Relaxed structures from a DFT study of Ru(CH3)Cp(CO)2 adsorbed on Ru(0001) precovered with 7.5 CO per nm²

They can include metastable forms and reference structures, such as a clean host or a free molecule. Learned potentials proposed many of the starting structures, and made any amorphous part.

A slab (C20H8O14Ru101), relaxed in rev-vdW-DF2 with the first 50 atoms held:
143
Lattice="13.5531 0 0 -6.7765 11.7373 0 0 0 30" pbc="T T F"
Ru 0 1.565 6
Ru 2.711 1.565 6
Ru 5.421 1.565 6
Ru 8.132 1.565 6
Ru 10.842 1.565 6
Ru -1.355 3.912 6
Ru 1.355 3.912 6
Ru 4.066 3.912 6
Ru 6.777 3.912 6
Ru 9.487 3.912 6
Ru -2.711 6.26 6
Ru 0 6.26 6
Ru 2.711 6.26 6
Ru 5.421 6.26 6
Ru 8.132 6.26 6
Ru -4.066 8.607 6
Ru -1.355 8.607 6
Ru 1.355 8.607 6
Ru 4.066 8.607 6
Ru 6.776 8.607 6
Ru -5.421 10.955 6
Ru -2.711 10.955 6
Ru 0 10.955 6
Ru 2.711 10.955 6
Ru 5.421 10.955 6
Ru 1.355 0.782 8.138
Ru 4.066 0.782 8.138
Ru 6.777 0.782 8.138
Ru 9.487 0.782 8.138
Ru 12.198 0.782 8.138
Ru 0 3.13 8.138
Ru 2.711 3.13 8.138
Ru 5.421 3.13 8.138
Ru 8.132 3.13 8.138
Ru 10.843 3.13 8.138
Ru -1.355 5.477 8.138
Ru 1.355 5.477 8.138
Ru 4.066 5.477 8.138
Ru 6.777 5.477 8.138
Ru 9.487 5.477 8.138
Ru -2.711 7.825 8.138
Ru 0 7.825 8.138
Ru 2.711 7.825 8.138
Ru 5.421 7.825 8.138
Ru 8.132 7.825 8.138
Ru -4.066 10.172 8.138
Ru -1.355 10.172 8.138
Ru 1.355 10.172 8.138
Ru 4.066 10.172 8.138
Ru 6.777 10.172 8.138
Ru 2.7 1.555 10.238
Ru 5.407 1.555 10.235
Ru 10.852 1.552 10.232
Ru -1.36 3.939 10.243
Ru 1.359 3.911 10.249
Ru 4.052 3.917 10.248
Ru 6.8 3.919 10.249
Ru -0.005 6.247 10.239
Ru 5.418 6.245 10.233
Ru -4.061 8.595 10.248
Ru -2.704 10.965 10.233
Ru 0.016 1.557 10.261
Ru 8.134 1.566 10.258
Ru 9.483 3.902 10.255
Ru -2.682 6.259 10.27
Ru 2.716 6.262 10.272
Ru 8.13 6.26 10.274
Ru -1.357 8.61 10.262
Ru 1.37 8.602 10.272
Ru 4.087 8.615 10.259
Ru 6.757 8.622 10.277
Ru -0.009 10.949 10.266
Ru 5.427 10.931 10.284
Ru -5.435 10.954 10.286
Ru 2.696 10.967 10.259
Ru 12.209 0.81 12.321
Ru 6.767 5.448 12.349
Ru 4.085 5.484 12.35
Ru 8.158 7.83 12.317
Ru 2.778 7.858 12.338
Ru 1.392 10.144 12.334
Ru 1.349 0.767 12.367
Ru 4.106 0.761 12.428
Ru 9.469 0.772 12.355
Ru -0.013 3.128 12.385
Ru 8.116 3.148 12.362
Ru 10.829 3.115 12.379
Ru 2.715 3.154 12.436
Ru 5.449 3.161 12.377
Ru -1.354 5.47 12.433
Ru 1.394 5.465 12.433
Ru 9.468 5.459 12.446
Ru -2.719 7.84 12.356
Ru 0.031 7.847 12.444
Ru 5.413 7.773 12.407
Ru -4.04 10.137 12.399
Ru -1.331 10.149 12.407
Ru 4.021 10.19 12.405
Ru 6.782 0.777 12.486
Ru 6.772 10.17 12.473
C 2.791 1.596 13.831
C -2.835 6.291 13.841
C 2.624 4.668 13.913
C 8.169 4.999 13.924
C 0.259 6.391 13.905
C 6.734 8.391 13.95
C -0.18 9.189 13.936
C 5.386 0.319 13.989
C 8.129 0.805 13.97
C 5.081 11.088 13.984
C -0.011 3.103 14.292
C 10.581 3.057 14.269
C 5.481 3.311 14.277
C -3.727 9.964 14.271
O 11.932 0.504 14.445
O 7.765 7.873 14.43
H 2.515 7.492 14.688
Ru 5.153 9.281 14.774
O 2.558 1.449 14.99
O -2.755 6.463 15.013
O 8.326 0.789 15.135
O 2.809 4.766 15.081
O 8 4.922 15.09
O 0.169 6.296 15.084
O -0.06 9.37 15.098
H -6.147 10.877 15.132
O 5.374 0.224 15.162
C 3.242 8.005 15.325
O 10.434 3.042 15.412
O 0.007 3.086 15.443
O 5.486 3.389 15.426
O -3.544 9.856 15.405
H 2.307 10.032 15.622
H 4.755 6.391 15.724
C 6.789 10.307 15.833
C 4.393 7.398 15.918
C 3.097 9.323 15.859
H 7.398 9.545 16.325
H 6.336 11.003 16.544
C 4.975 8.344 16.8
C 4.168 9.543 16.762
H 5.85 8.177 17.421
H 4.322 10.442 17.352

A slab (C20H8O14Ru101), relaxed in rev-vdW-DF2 with the first 50 atoms held:
143
Lattice="13.5531 0 0 -6.7765 11.7373 0 0 0 30" pbc="T T F"
Ru 0 1.565 6
Ru 2.711 1.565 6
Ru 5.421 1.565 6
Ru 8.132 1.565 6
Ru 10.842 1.565 6
Ru -1.355 3.912 6
Ru 1.355 3.912 6
Ru 4.066 3.912 6
Ru 6.777 3.912 6
Ru 9.487 3.912 6
Ru -2.711 6.26 6
Ru 0 6.26 6
Ru 2.711 6.26 6
Ru 5.421 6.26 6
Ru 8.132 6.26 6
Ru -4.066 8.607 6
Ru -1.355 8.607 6
Ru 1.355 8.607 6
Ru 4.066 8.607 6
Ru 6.776 8.607 6
Ru -5.421 10.955 6
Ru -2.711 10.955 6
Ru 0 10.955 6
Ru 2.711 10.955 6
Ru 5.421 10.955 6
Ru 1.355 0.782 8.138
Ru 4.066 0.782 8.138
Ru 6.777 0.782 8.138
Ru 9.487 0.782 8.138
Ru 12.198 0.782 8.138
Ru 0 3.13 8.138
Ru 2.711 3.13 8.138
Ru 5.421 3.13 8.138
Ru 8.132 3.13 8.138
Ru 10.843 3.13 8.138
Ru -1.355 5.477 8.138
Ru 1.355 5.477 8.138
Ru 4.066 5.477 8.138
Ru 6.777 5.477 8.138
Ru 9.487 5.477 8.138
Ru -2.711 7.825 8.138
Ru 0 7.825 8.138
Ru 2.711 7.825 8.138
Ru 5.421 7.825 8.138
Ru 8.132 7.825 8.138
Ru -4.066 10.172 8.138
Ru -1.355 10.172 8.138
Ru 1.355 10.172 8.138
Ru 4.066 10.172 8.138
Ru 6.777 10.172 8.138
Ru 2.703 1.572 10.244
Ru 5.419 1.565 10.243
Ru -1.354 3.932 10.249
Ru 1.367 3.908 10.246
Ru 6.788 3.898 10.246
Ru 9.473 3.914 10.232
Ru -0.009 6.251 10.248
Ru -0.009 10.937 10.25
Ru -2.703 10.952 10.242
Ru -0.001 1.563 10.258
Ru 8.13 1.573 10.277
Ru 10.852 1.566 10.259
Ru 4.051 3.912 10.287
Ru 5.411 6.247 10.261
Ru -2.693 6.258 10.269
Ru 2.712 6.269 10.264
Ru 8.138 6.26 10.254
Ru -4.057 8.605 10.261
Ru -1.356 8.619 10.265
Ru 1.372 8.602 10.252
Ru 4.077 8.608 10.267
Ru 6.761 8.62 10.287
Ru -5.44 10.943 10.282
Ru 5.427 10.931 10.287
Ru 2.691 10.965 10.261
Ru 9.497 0.769 12.299
Ru 12.191 0.81 12.328
Ru -1.359 5.49 12.324
Ru -2.688 7.83 12.316
Ru 8.163 7.806 12.318
Ru 2.74 7.854 12.335
Ru 1.394 10.152 12.35
Ru 1.356 0.798 12.406
Ru 4.073 0.783 12.379
Ru 2.704 3.122 12.391
Ru 5.43 3.13 12.386
Ru 8.097 3.109 12.384
Ru 10.79 3.127 12.393
Ru -0.021 3.152 12.398
Ru 1.366 5.489 12.412
Ru 4.065 5.496 12.374
Ru 6.782 5.462 12.38
Ru 9.515 5.504 12.418
Ru -0.027 7.817 12.421
Ru 5.388 7.787 12.41
Ru -4.031 10.149 12.405
Ru -1.342 10.176 12.383
Ru 4.014 10.197 12.413
Ru 6.79 0.799 12.476
Ru 6.763 10.162 12.484
C 4.072 3.886 13.788
C 0.07 10.991 13.819
C 6.729 8.46 13.931
C 7.128 2.107 13.984
C 5.07 11.08 14.001
C 10.234 2.856 14.196
C -0.41 3.386 14.245
C 9.886 5.853 14.249
C -3.597 9.757 14.217
C 4.293 0.812 14.277
C 1.4 1.089 14.28
C 6.827 5.327 14.276
C 1.499 5.558 14.295
C -0.463 7.814 14.267
O 7.755 7.929 14.414
O 11.927 0.501 14.452
H 2.213 8.106 14.688
Ru 5.127 9.273 14.793
O 4.055 3.939 14.984
O 0.177 10.773 14.99
O 7.122 2.243 15.155
H -5.983 10.487 15.212
O 10.004 2.709 15.321
C 3.06 8.315 15.346
O -3.379 9.549 15.337
O 4.423 0.827 15.422
O 1.438 1.261 15.423
O -0.599 3.508 15.379
O 6.827 5.263 15.429
O 1.574 5.596 15.449
O -3.471 6.047 15.373
H 4.217 6.382 15.377
O -0.698 7.803 15.402
C 4.092 7.402 15.729
C 6.767 10.224 15.899
H 2.577 10.401 16.02
C 3.221 9.527 16.086
H 6.383 11.13 16.377
H 7.143 9.497 16.626
C 4.922 8.06 16.673
C 4.368 9.374 16.906
H 5.792 7.628 17.161
H 4.744 10.108 17.611

A slab (C20H8O14Ru101), relaxed in rev-vdW-DF2 with the first 50 atoms held:
143
Lattice="13.5531 0 0 -6.7765 11.7373 0 0 0 30" pbc="T T F"
Ru 0 1.565 6
Ru 2.711 1.565 6
Ru 5.421 1.565 6
Ru 8.132 1.565 6
Ru 10.842 1.565 6
Ru -1.355 3.912 6
Ru 1.355 3.912 6
Ru 4.066 3.912 6
Ru 6.777 3.912 6
Ru 9.487 3.912 6
Ru -2.711 6.26 6
Ru 0 6.26 6
Ru 2.711 6.26 6
Ru 5.421 6.26 6
Ru 8.132 6.26 6
Ru -4.066 8.607 6
Ru -1.355 8.607 6
Ru 1.355 8.607 6
Ru 4.066 8.607 6
Ru 6.776 8.607 6
Ru -5.421 10.955 6
Ru -2.711 10.955 6
Ru 0 10.955 6
Ru 2.711 10.955 6
Ru 5.421 10.955 6
Ru 1.355 0.782 8.138
Ru 4.066 0.782 8.138
Ru 6.777 0.782 8.138
Ru 9.487 0.782 8.138
Ru 12.198 0.782 8.138
Ru 0 3.13 8.138
Ru 2.711 3.13 8.138
Ru 5.421 3.13 8.138
Ru 8.132 3.13 8.138
Ru 10.843 3.13 8.138
Ru -1.355 5.477 8.138
Ru 1.355 5.477 8.138
Ru 4.066 5.477 8.138
Ru 6.777 5.477 8.138
Ru 9.487 5.477 8.138
Ru -2.711 7.825 8.138
Ru 0 7.825 8.138
Ru 2.711 7.825 8.138
Ru 5.421 7.825 8.138
Ru 8.132 7.825 8.138
Ru -4.066 10.172 8.138
Ru -1.355 10.172 8.138
Ru 1.355 10.172 8.138
Ru 4.066 10.172 8.138
Ru 6.777 10.172 8.138
Ru 8.125 1.572 10.239
Ru 10.849 1.573 10.241
Ru 1.366 3.913 10.246
Ru 6.787 3.906 10.235
Ru -0.007 6.255 10.245
Ru 8.146 6.26 10.247
Ru -4.059 8.596 10.248
Ru -1.354 8.611 10.236
Ru -2.703 10.956 10.243
Ru 0.019 1.567 10.256
Ru 2.695 1.571 10.293
Ru 5.412 1.569 10.259
Ru -1.373 3.937 10.254
Ru 4.057 3.922 10.253
Ru 9.488 3.906 10.279
Ru 5.409 6.249 10.256
Ru -2.7 6.258 10.292
Ru 2.714 6.264 10.261
Ru 1.371 8.612 10.263
Ru 4.088 8.617 10.286
Ru 6.763 8.619 10.268
Ru -5.436 10.948 10.284
Ru 0.006 10.944 10.25
Ru 2.695 10.945 10.259
Ru 5.424 10.934 10.272
Ru 12.207 0.816 12.31
Ru 2.753 7.843 12.337
Ru 8.173 7.804 12.313
Ru 4.051 0.748 12.355
Ru 1.351 0.769 12.381
Ru 6.768 0.809 12.446
Ru 9.484 0.779 12.369
Ru -0.029 3.138 12.408
Ru 5.465 3.125 12.432
Ru 8.13 3.123 12.396
Ru 10.859 3.104 12.357
Ru -1.32 5.487 12.374
Ru 1.365 5.473 12.417
Ru 4.071 5.496 12.367
Ru 6.789 5.474 12.368
Ru -2.691 7.845 12.365
Ru 0.01 7.837 12.408
Ru 5.411 7.782 12.402
Ru -4.024 10.158 12.405
Ru -1.358 10.171 12.37
Ru 1.369 10.165 12.358
Ru 4.026 10.169 12.404
Ru 2.712 3.119 12.479
Ru 9.486 5.472 12.462
Ru 6.778 10.166 12.499
C 2.661 1.528 13.824
C 4.162 3.929 13.836
C 9.489 3.85 13.827
C -2.764 6.346 13.82
C -0.145 11.057 13.84
C 5.292 11.051 13.94
C 6.458 2.168 13.995
C 6.81 8.448 13.959
C 9.375 0.796 14.267
C -0.329 3.057 14.285
C 1.417 5.373 14.303
C 6.872 5.365 14.268
C -0.094 7.955 14.297
C -3.58 9.971 14.25
O 12.135 0.467 14.416
O 7.845 7.923 14.42
H 2.52 7.594 14.603
Ru 5.21 9.265 14.781
O 2.705 1.368 15.004
O 9.583 3.742 15.007
O 4.121 4.109 15.015
O -2.608 6.364 15
O -0.03 10.883 15.013
O 6.533 2.213 15.169
H -6.042 10.766 15.224
C 3.243 8.066 15.275
O 9.31 0.798 15.418
O -0.495 3.006 15.425
O 6.905 5.295 15.418
O -0.129 8.016 15.45
O -3.345 9.873 15.379
O 1.46 5.345 15.459
H 2.344 10.099 15.589
H 4.663 6.381 15.711
C 3.118 9.376 15.827
C 4.346 7.404 15.894
C 6.841 10.239 15.907
H 7.393 9.458 16.438
H 6.384 10.962 16.588
C 4.937 8.321 16.799
C 4.172 9.55 16.756
H 5.786 8.115 17.445
H 4.341 10.435 17.362

A slab (C20H8O14Ru101), relaxed in rev-vdW-DF2 with the first 50 atoms held:
143
Lattice="13.5531 0 0 -6.7765 11.7373 0 0 0 30" pbc="T T F"
Ru 0 1.565 6
Ru 2.711 1.565 6
Ru 5.421 1.565 6
Ru 8.132 1.565 6
Ru 10.842 1.565 6
Ru -1.355 3.912 6
Ru 1.355 3.912 6
Ru 4.066 3.912 6
Ru 6.777 3.912 6
Ru 9.487 3.912 6
Ru -2.711 6.26 6
Ru 0 6.26 6
Ru 2.711 6.26 6
Ru 5.421 6.26 6
Ru 8.132 6.26 6
Ru -4.066 8.607 6
Ru -1.355 8.607 6
Ru 1.355 8.607 6
Ru 4.066 8.607 6
Ru 6.776 8.607 6
Ru -5.421 10.955 6
Ru -2.711 10.955 6
Ru 0 10.955 6
Ru 2.711 10.955 6
Ru 5.421 10.955 6
Ru 1.355 0.782 8.138
Ru 4.066 0.782 8.138
Ru 6.777 0.782 8.138
Ru 9.487 0.782 8.138
Ru 12.198 0.782 8.138
Ru 0 3.13 8.138
Ru 2.711 3.13 8.138
Ru 5.421 3.13 8.138
Ru 8.132 3.13 8.138
Ru 10.843 3.13 8.138
Ru -1.355 5.477 8.138
Ru 1.355 5.477 8.138
Ru 4.066 5.477 8.138
Ru 6.777 5.477 8.138
Ru 9.487 5.477 8.138
Ru -2.711 7.825 8.138
Ru 0 7.825 8.138
Ru 2.711 7.825 8.138
Ru 5.421 7.825 8.138
Ru 8.132 7.825 8.138
Ru -4.066 10.172 8.138
Ru -1.355 10.172 8.138
Ru 1.355 10.172 8.138
Ru 4.066 10.172 8.138
Ru 6.777 10.172 8.138
Ru 5.407 1.56 10.238
Ru 8.129 1.581 10.236
Ru 10.851 1.562 10.249
Ru -1.355 3.932 10.248
Ru 1.36 3.914 10.247
Ru 5.414 6.249 10.227
Ru -2.686 6.252 10.238
Ru -0.008 6.252 10.229
Ru -2.706 10.961 10.234
Ru 2.696 10.956 10.248
Ru 0.013 1.558 10.265
Ru 2.713 1.557 10.267
Ru 4.059 3.921 10.252
Ru 6.793 3.916 10.258
Ru 9.479 3.91 10.269
Ru 2.717 6.266 10.27
Ru 8.135 6.267 10.278
Ru -4.067 8.613 10.256
Ru -1.359 8.62 10.255
Ru 1.364 8.609 10.284
Ru 4.091 8.629 10.269
Ru 6.763 8.618 10.279
Ru 0.005 10.944 10.261
Ru 5.422 10.939 10.288
Ru -5.435 10.95 10.292
Ru 12.204 0.821 12.326
Ru 4.077 5.5 12.348
Ru 6.77 5.455 12.349
Ru 8.163 7.83 12.327
Ru 2.781 7.859 12.341
Ru 1.356 0.778 12.371
Ru 4.068 0.784 12.37
Ru 6.737 0.785 12.414
Ru 9.452 0.792 12.386
Ru -0.001 3.127 12.386
Ru 8.119 3.137 12.354
Ru 2.716 3.166 12.445
Ru 5.438 3.155 12.401
Ru 10.849 3.158 12.403
Ru -1.346 5.473 12.365
Ru 1.39 5.474 12.427
Ru 9.479 5.454 12.364
Ru -2.727 7.779 12.391
Ru 0.007 7.846 12.426
Ru 5.416 7.769 12.408
Ru -4.033 10.175 12.408
Ru -1.333 10.169 12.374
Ru 1.361 10.161 12.359
Ru 4.027 10.173 12.401
Ru 6.768 10.181 12.492
C 2.831 1.649 13.833
C 2.595 4.707 13.918
C 8.148 4.954 13.857
C 0.145 6.322 13.855
C -0.065 9.235 13.889
C 5.278 11.054 13.946
C 6.741 8.338 13.966
C -2.863 7.331 14.243
C 6.281 0.644 14.252
C 9.278 0.791 14.271
C 0.09 3.019 14.29
C 10.788 3.447 14.282
C 5.441 3.469 14.274
C -3.661 10.214 14.274
O 12.121 0.468 14.434
O 7.783 7.845 14.442
H 2.524 7.446 14.64
Ru 5.175 9.251 14.771
O 2.747 1.476 15.008
O 8.102 4.893 15.039
O -0.026 6.212 15.028
O 2.759 4.804 15.09
O -0.039 9.41 15.064
H -6.099 10.773 15.217
C 3.233 7.986 15.278
O 6.048 0.564 15.383
O 9.202 0.781 15.426
O 0.159 2.956 15.437
O 5.431 3.643 15.416
O 10.744 3.601 15.426
O -2.934 7.11 15.374
O -3.439 10.232 15.408
H 2.269 10 15.501
H 4.739 6.391 15.776
C 3.063 9.315 15.775
C 4.365 7.4 15.929
C 6.819 10.195 15.892
H 7.407 9.402 16.363
H 6.371 10.872 16.626
C 4.098 9.568 16.709
C 4.903 8.371 16.811
H 4.225 10.485 17.278
H 5.75 8.222 17.474

A slab (C20H8O14Ru101), relaxed in rev-vdW-DF2 with the first 50 atoms held:
143
Lattice="13.5531 0 0 -6.7765 11.7373 0 0 0 30" pbc="T T F"
Ru 0 1.565 6
Ru 2.711 1.565 6
Ru 5.421 1.565 6
Ru 8.132 1.565 6
Ru 10.842 1.565 6
Ru -1.355 3.912 6
Ru 1.355 3.912 6
Ru 4.066 3.912 6
Ru 6.777 3.912 6
Ru 9.487 3.912 6
Ru -2.711 6.26 6
Ru 0 6.26 6
Ru 2.711 6.26 6
Ru 5.421 6.26 6
Ru 8.132 6.26 6
Ru -4.066 8.607 6
Ru -1.355 8.607 6
Ru 1.355 8.607 6
Ru 4.066 8.607 6
Ru 6.776 8.607 6
Ru -5.421 10.955 6
Ru -2.711 10.955 6
Ru 0 10.955 6
Ru 2.711 10.955 6
Ru 5.421 10.955 6
Ru 1.355 0.782 8.138
Ru 4.066 0.782 8.138
Ru 6.777 0.782 8.138
Ru 9.487 0.782 8.138
Ru 12.198 0.782 8.138
Ru 0 3.13 8.138
Ru 2.711 3.13 8.138
Ru 5.421 3.13 8.138
Ru 8.132 3.13 8.138
Ru 10.843 3.13 8.138
Ru -1.355 5.477 8.138
Ru 1.355 5.477 8.138
Ru 4.066 5.477 8.138
Ru 6.777 5.477 8.138
Ru 9.487 5.477 8.138
Ru -2.711 7.825 8.138
Ru 0 7.825 8.138
Ru 2.711 7.825 8.138
Ru 5.421 7.825 8.138
Ru 8.132 7.825 8.138
Ru -4.066 10.172 8.138
Ru -1.355 10.172 8.138
Ru 1.355 10.172 8.138
Ru 4.066 10.172 8.138
Ru 6.777 10.172 8.138
Ru 6.767 3.926 10.249
Ru 1.371 8.613 10.246
Ru 0.005 1.548 10.264
Ru 2.695 1.566 10.253
Ru 5.433 1.571 10.253
Ru 8.14 1.559 10.263
Ru 10.852 1.587 10.271
Ru -1.372 3.908 10.276
Ru 1.383 3.93 10.262
Ru 4.069 3.897 10.257
Ru 9.499 3.902 10.252
Ru 0.002 6.237 10.272
Ru -2.688 6.262 10.27
Ru 2.696 6.267 10.263
Ru 5.437 6.264 10.271
Ru 8.12 6.255 10.257
Ru -4.058 8.591 10.253
Ru -1.356 8.618 10.266
Ru 4.073 8.585 10.251
Ru 6.787 8.608 10.261
Ru -0.002 10.948 10.297
Ru 5.426 10.947 10.258
Ru -5.417 10.962 10.262
Ru -2.688 10.96 10.253
Ru 2.705 10.968 10.257
Ru 2.727 3.133 12.316
Ru 5.432 3.137 12.31
Ru 1.379 5.479 12.321
Ru 6.769 5.46 12.316
Ru -2.704 7.829 12.313
Ru 2.728 7.822 12.31
Ru 1.367 0.767 12.357
Ru 4.063 0.82 12.426
Ru 6.786 0.804 12.381
Ru 9.493 0.779 12.372
Ru 12.232 0.759 12.446
Ru 0.061 3.144 12.402
Ru 8.107 3.121 12.425
Ru 10.848 3.138 12.392
Ru -1.35 5.466 12.369
Ru 4.07 5.474 12.446
Ru 9.481 5.498 12.414
Ru 0.024 7.816 12.42
Ru 5.399 7.809 12.372
Ru 8.156 7.816 12.375
Ru -4.007 10.149 12.42
Ru 4.02 10.137 12.412
Ru -1.353 10.168 12.389
Ru 1.381 10.168 12.386
Ru 6.785 10.185 12.45
C 10.946 1.56 13.81
C 6.809 8.632 13.809
C 0.073 11 13.791
C 6.655 11.624 13.948
C 0.493 3.078 14.246
C 4.062 1.196 14.288
C 7.837 2.933 14.29
C 4.037 5.472 14.339
C 9.253 5.763 14.274
C 0.268 7.858 14.296
C -3.842 9.997 14.308
C 3.769 10.001 14.295
O -1.323 5.414 14.624
O 10.754 1.645 14.987
O 6.754 8.425 14.982
O 0.001 10.997 14.982
O -6.728 11.731 15.114
O 4.061 1.409 15.425
O 7.69 2.835 15.435
O 0.739 3.012 15.377
O 9.1 5.908 15.414
O 0.417 7.901 15.443
O 3.643 9.932 15.441
O 4.016 5.469 15.496
O -3.759 9.903 15.456
C -1.38 5.279 15.798
H 9.758 3.185 16.904
H 12.201 2.071 17.243
H 0.936 6.251 17.304
H 1.095 4.49 17.581
Ru -1.543 5.069 17.603
C 10.444 3.399 17.719
C -1.781 6.914 17.806
C 11.743 2.81 17.895
C 0.569 5.402 17.887
O -1.956 8.048 17.938
C 10.217 4.302 18.79
H 9.325 4.904 18.94
H 0.739 5.599 18.953
C -1.251 3.347 19.089
H -0.268 3.114 19.488
C -2.176 4.277 19.644
H -2.042 4.847 20.559
